First-principles data

compound & symmetry & case & method & remark & result \\
\hline
AgCuIn2Te4 & I-42m & - & r2SCAN & doubtful: the gap is so narrow that the bands may be inverted & harmonic mean of the directional hole effective masses 0.093 m_0 \\
Ir4Bi3SbSe4 & R3 & - & PBEsol & - & harmonic mean of the directional hole effective masses 0.348 m_0; median energy of optical transitions 2.664 eV; mixing energy relative to IrBiSe and IrSbSe in the P213 structure 4.128 meV per atom \\
Ga2BN2P & Imm2 & - & vdW-DF-cx & - & harmonic mean of the directional hole effective masses 0.349 m_0 \\
BeCdSSe & P3m1 & - & r2SCAN+rVV10 & - & harmonic mean of the directional hole effective masses 0.437 m_0 \\
Au4In3SbO8 & R-3m & - & r2SCAN & - & harmonic mean of the directional hole effective masses 1.581 m_0; mixing energy relative to AuInO2 and AuSbO2 in the R-3m structure -16.53 meV per atom \\
Mg7ZnSeTe7 & Pmm2 & - & optPBE-vdW & - & harmonic mean of the directional hole effective masses 0.438 m_0; mixing energy relative to Mg8SeTe7 and Zn8SeTe7 in the Pmm2 structure 4.374 meV per atom \\
BeNa2SnSe4 & I-42m & - & r2SCAN & - & harmonic mean of the directional hole effective masses 1.023 m_0 \\
indium gallium selenide InGaSe3 & Cc & - & r2SCAN & - & harmonic mean of the directional hole effective masses 0.392 m_0 \\
BeZn3Te3S & R3m & - & PBEsol & - & harmonic mean of the directional hole effective masses 0.299 m_0; G_VRH 28.83 GPa; modulus of elasticity (Hill average) 74.13 GPa; largest normal-mode wavenumber at the simulation cell's Brillouin-zone center 445.6 cm⁻¹; mixing energy relative to BeZn3Te4 and BeZn3S4 in the P-43m structure 47.37 meV per atom; VRH Poisson's ratio 0.286 \\
Sb2S2Te & R3m & - & PBEsol+D3(BJ)-ATM & - & harmonic mean of the directional hole effective masses 0.150 m_0; G_VRH 31.63 GPa; modulus of elasticity (Hill average) 78.92 GPa; elastic tensor component C11 107.7 GPa; elastic tensor component C12 29.39 GPa \\
Ca4Zn2Cd2AsP3 & Pm & - & PBEsol & doubtful & harmonic mean of the directional hole effective masses 0.753 m_0 \\
BSi2P & I-42d & - & PBEsol & doubtful: the gap is so narrow that the bands may be inverted & harmonic mean of the directional hole effective masses 0.293 m_0 \\
BiSbSTe2 & Cm & - & rev-vdW-DF2 & - & harmonic mean of the directional hole effective masses 0.279 m_0 \\
CuAgB2C8N8 & F-43m & - & revTPSS & doubtful & harmonic mean of the directional hole effective masses 6.210 m_0 \\
Mg2Zn2S3Te & Cm & - & PBEsol & doubtful & harmonic mean of the directional hole effective masses 0.415 m_0 \\
MgZnGe4O10 & C2 & - & PBEsol & doubtful & harmonic mean of the directional hole effective masses 2.646 m_0 \\
Y4Cd2MgZnAs4O4 & I-42m & - & LDA & - & harmonic mean of the directional hole effective masses 0.377 m_0 \\
Mg2Cd4S5Te & Cm & - & r2SCAN & - & harmonic mean of the directional hole effective masses 0.519 m_0 \\
magnesium scandium gallium selenide MgScGaSe4 & P222 & - & PBEsol & - & harmonic mean of the directional hole effective masses 1.716 m_0; G_VRH 9.15 GPa; modulus of elasticity (Hill average) 25.16 GPa; largest normal-mode wavenumber at the simulation cell's Brillouin-zone center 296.7 cm⁻¹; mixing energy relative to MgSc2Se4 and MgGa2Se4 in the P-42m structure 19.48 meV per atom; VRH Poisson's ratio 0.375 \\
K4IBrCl2F4 & Amm2 & - & r2SCAN & - & harmonic mean of the directional hole effective masses 1.626 m_0; mixing energy relative to K2BrClF2 and K2IClF2 in the I4mm structure -1.933 meV per atom \\
Co3RhAs4P4 & P1 & - & optPBE-vdW & doubtful & harmonic mean of the directional hole effective masses 0.636 m_0 \\
ZrPtSSe3 & Pm & - & r2SCAN+D3(BJ)-ATM & - & harmonic mean of the directional hole effective masses 0.574 m_0 \\
barium strontium calcium phosphide BaSrCa4P4 & C2/m & - & LDA & doubtful & harmonic mean of the directional hole effective masses 0.823 m_0 \\
Cd4ZnS4Te & Imm2 & - & r2SCAN+rVV10 & doubtful & harmonic mean of the directional hole effective masses 0.538 m_0 \\
ordered Mg0.75Cd0.25Se & P-43m & - & vdW-DF3-opt1 & - & harmonic mean of the directional hole effective masses 0.426 m_0 \\
gallium vanadate & P2/c & - & r2SCAN & doubtful & harmonic mean of the directional hole effective masses 1.112 m_0 \\
NaAcPb2S4 & I4/mmm & - & r2SCAN & - & harmonic mean of the directional hole effective masses 0.170 m_0 \\
ordered BiSe1.75S0.25 & Cm & - & rev-vdW-DF2 & - & harmonic mean of the directional hole effective masses 0.233 m_0; mixing energy relative to BiSe2 and BiS2 in the C2/m structure 2.462 meV per atom \\
PbGeI4 & C2/m & 2D form, 2-layer-thick film & HSE06 & doubtful & harmonic mean of the directional hole effective masses 0.789 m_0 \\
α-ZrNCl & Pmmn & sheet, 2 layers & r2SCAN+D3(BJ) & - & harmonic mean of the directional hole effective masses 0.486 m_0 \\
CuGa2AsTe2 & I-4m2 & - & r2SCAN & - & harmonic mean of the directional hole effective masses 0.112 m_0 \\
HfZr7N8O4 & Imm2 & - & MS-B86bl & doubtful & harmonic mean of the directional hole effective masses 0.757 m_0 \\